addition reaction MoO<sub>2</sub>Br<sub>2</sub> + SiH<sub>2</sub>Cl<sub>2</sub> → MoO(SiH<sub>2</sub>ClO)Br<sub>2</sub>Cl in the gas phase by PBE0-D3(BJ)//ωB97X-D3(BJ) (remark: not checked against measurements) => enthalpy of the singlet transition state relative to the separated reactants at 298 K 65.3 kJ/mol
gas-phase reaction ReO3Me + NH3 → ReO3(NH2) + CH4 by CCSD(T)//PBE0-D3(BJ) (remark: not checked against measurements; the barrier from the reactants' complex may be much higher) => ΔH^‡ at 298 K for one step, referenced to isolated reactants 168.6 kJ/mol
the gas-phase reaction Y(OiPr)3 + H2O → Y(OH)(OiPr)2 + iPrOH by PBE0-D3(BJ) (remark: not checked against measurements; the saddle lies below the separated products; the reactants first form a complex; the barrier from the reactants' complex may be much higher) => ΔH^‡ at 298 K for one step, referenced to isolated reactants -84.8 kJ/mol, ΔS^‡ of the elementary step at 298 K and 1 bar, vs. separated reactants -175 J/(mol K)
gas-phase reaction Mo(EtCp)2H2 + NH3 → Mo(EtCp)H2(NH2) + EtCpH by PBE0-D3(BJ) (remark: not checked against measurements; the saddle lies below the separated products; the barrier from the reactants' complex may be much higher) => ΔH^‡ at 298 K for one step, referenced to isolated reactants 187.7 kJ/mol, ΔS^‡ of the elementary step at 298 K and 1 bar, vs. separated reactants -154 J/(mol K)
gas-phase reaction Si2H6 → SiH4 + SiH2 by ωB97M(2)//ωB97M-V (remark: the same calculation in ωB97M-V missed its lab check on main-group barriers; the saddle lies below the separated products) => activation enthalpy ΔH‡ at 298 K, one step 181.2 kJ/mol
the gas-phase reaction Ti(C5Me5)(OMe)3 + NH3 → Ti(C5Me5)(NH2)(OMe)2 + MeOH by ωB97M(2)//PBE0-D3(BJ) (remark: not checked against measurements; the saddle lies below the separated products; the barrier from the reactants' complex may be much higher) => ΔH^‡ at 298 K for one step, referenced to isolated reactants 55.9 kJ/mol
gas-phase reaction AlH2Et → AlH3 + C2H4 by CCSD(T)//PBE0-D3(BJ) (remark: the same calculation in ωB97M-V missed its lab check) => ΔH‡_298K for a single step 122.2 kJ/mol
gas-phase reaction Bi(NiPr2)3 → Bi(NHiPr)(NiPr2)2 + propene by ωB97M-V//PBE0-D3(BJ) (remark: not checked against measurements) => ΔH‡_298K for a single step 237.0 kJ/mol, ΔG‡ (298 K, 1 bar), one step 237 kJ/mol, ΔG‡ (500 K, 1 bar), one step 236 kJ/mol, ΔG‡ (700 K, 1 bar), one step 236 kJ/mol
gas-phase reaction GeMe3(tBu) → GeHMe3 + Me2C=CH2 by PBE0-D3(BJ) (remark: not checked against measurements) => ΔH‡_298K for a single step 385.3 kJ/mol, Δ‡S (one step, 298 K, 1 bar) 14 J/(mol K)
gas-phase reaction Al(CH3CH(CH2)CH3)2(iPr-amd) → Al(CH3CH(CH2)CH3)(iPr-amd)(CH3) + CH3CHCH2, iPr-amd: N,N'-diisopropylacetamidinate by RPBE//PBE0-D3(BJ) (remark: the same calculation in ωB97M-V missed its lab check on main-group barriers) => activation enthalpy ΔH‡ at 298 K, one step 226.5 kJ/mol
gas-phase ligand-exchange reaction SiBr<sub>4</sub> + BH<sub>3</sub> → SiHBr<sub>3</sub> + BH<sub>2</sub>Br by PW6B95-D3(BJ)//ωB97X-D3(BJ) (remark: not checked against measurements) => enthalpy of the singlet transition state relative to the separated reactants at 298 K 40.4 kJ/mol
gas-phase reaction SiHMe(OEt)2 + H2O → SiMe(OH)(OEt)2 + H2 by ωB97M-V//PBE0-D3(BJ) (remark: not checked against measurements; the barrier from the reactants' complex may be much higher) => ΔH^‡ at 298 K for one step, referenced to isolated reactants 127.3 kJ/mol, G<sub>TS</sub> − ΣG(separated reactants) at 298 K and 1 bar, one step 176 kJ/mol, G<sub>TS</sub> − ΣG(separated reactants) at 500 K and 1 bar, one step 210 kJ/mol, G<sub>TS</sub> − ΣG(separated reactants) at 700 K and 1 bar, one step 244 kJ/mol